With DD-RSH-CAM, we obtain for Br_Se in ordered GeSe₀.₂₅S₀.₇₅ (P-1) (ordered phase of the alloy) (remark: a less sure level; may be too deep; this method missed its lab check) a transition level ε(0/+1) measured from the VBM of 1.42 eV and a transition level ε(0/+1) measured down from the CBM of 0.15 eV.

Calculations on the reaction Ir(acac)3(g) + 11 HCOOH(g) → Ir(s) + 2 CO2(g) + 24 CO(g) + 43/2 H2(g) (acac: acetylacetonate) with rev-vdW-DF2 (remark: this method missed its lab check, putting depositions too far uphill) yield a reaction energy (electronic) of 31.08 eV, a Gibbs reaction energy at 200 °C, all gases at 1 bar each of 1.85 eV, a Gibbs reaction energy at 300 °C, all gases at 1 bar each of -3.05 eV and a Gibbs reaction energy at 400 °C, all gases at 1 bar each of -7.99 eV.